Calculated properties

compound, space group, method, result
monoclinic Sr6PdAg2, "P2_1/c, no. 14", r²SCAN, avg. Bader vol. (Sr) 31.0 Å³; avg. Bader vol. (Pd) 47.3 Å³; avg. Bader vol. (Ag) 60.0 Å³
monoclinic RbAgHCl3, "C2/m, no. 12", r2SCAN+rVV10, avg. Bader vol. (Rb) 28.1 Å³; avg. Bader vol. (Ag) 25.0 Å³; avg. Bader vol. (H) 3.4 Å³; avg. Bader vol. (Cl) 32.0 Å³
monoclinic C3H6ClNO, "P2_1/c, no. 14", r2SCAN+rVV10, avg. Bader vol. (C) 7.5 Å³; avg. Bader vol. (H) 4.9 Å³; avg. Bader vol. (O) 16.4 Å³; avg. Bader vol. (N) 17.3 Å³; avg. Bader vol. (Cl) 31.0 Å³
C16H14F3NO3, P-1, r2SCAN+rVV10, avg. Bader vol. (C) 8.9 Å³; avg. Bader vol. (H) 6.2 Å³; avg. Bader vol. (O) 13.5 Å³; avg. Bader vol. (N) 11.0 Å³; avg. Bader vol. (F) 15.4 Å³
MgAg4Al3, C2/m, r²SCAN, avg. Bader vol. (Mg) 6.0 Å³; avg. Bader vol. (Ag) 22.9 Å³; avg. Bader vol. (Al) 12.4 Å³
YSc2Mg, Immm, r²SCAN, avg. Bader vol. (Y) 23.5 Å³; avg. Bader vol. (Sc) 24.3 Å³; avg. Bader vol. (Mg) 31.1 Å³
YNiSn4, Cmmm, r²SCAN, avg. Bader vol. (Y) 17.3 Å³; avg. Bader vol. (Ni) 14.4 Å³; avg. Bader vol. (Sn) 27.0 Å³
rhombohedral Sc2GaN, "R-3m, no. 166", r²SCAN, avg. Bader vol. (Sc) 10.5 Å³; avg. Bader vol. (Ga) 26.9 Å³; avg. Bader vol. (N) 14.6 Å³